Calculated properties

crystal; case; functional; remark; shortest F-H bond length between adsorbate and surface [angstrom]
ClF3/θ-TaN(0001) with a full monolayer of NH on the next-layer N positions; coverage 1.12 per nm², reacted: split into F2Cl (unbound) and HF (with H from the surface, unbound), 1 Cl-F bond opened; rev-vdW-DF2; an idealized termination; 1.00